First-principles data

compound & space group & method & result \\
\hline
ZnAg5 & No. 167 & r2SCAN & intensity reflection coefficient at 450 nm 83 %; intensity reflection coefficient at 550 nm 91 %; intensity reflection coefficient at 633 nm 92 %; intensity reflection coefficient at 650 nm 92 % \\
HgAg2GeTe2S2 & No. 42 & HSE06 & computed band gap 0.40 eV \\
SnNbTi & No. 63 & r2SCAN & first-neighbor distance r(Nb–Sn) 2.89 Å; first-neighbor distance r(Ti–Sn) 2.90 Å \\
ZrCu3NaTe4 & No. 215 & r2SCAN+rVV10 & electron DOS effective mass 3.8 mₑ; CB effective density of states at 300 K 1.8e+20 per cm³; energy separation to the next conduction band 0.20 eV; hole effective mass 0.72 mₑ; hole DOS effective mass 1.6 mₑ; valence band effective density of states Nv at 300 K 5.2e+19 per cm³ \\
Zn2La5O2 & No. 46 & r2SCAN+rVV10 & ΔHf -1.47 eV per atom \\
CoNiIr2 & I-4m2 & r2SCAN & absolute value of eQV_zz/h at the nickel nucleus 1.30 MHz; highest zero-field quadrupole resonance frequency of the Ni nuclei 0.721 MHz \\
W2CdLi2O8 & No. 2 & r2SCAN shifted to the HSE06 gap & refractive index at 589 nm at 36° to the c axis 2.06; 589 nm refractive index along an indicatrix axis inclined at 29° to a 2.15; principal refractive index at 589 nm (59° from b) 2.20 \\
RuTa2Hf2 & No. 139 & r2SCAN & Hf 5d orbital occupancy per atom 3.0; Hf 5d-band center vs. EF (occupied states) -2.10 eV; Ta 5d orbital occupancy per atom 4.1; Ta 5d-band center vs. EF (occupied states) -1.64 eV; Ru 4d orbital occupancy per atom 7.4; Ru 4d-band center vs. EF (occupied states) -2.47 eV \\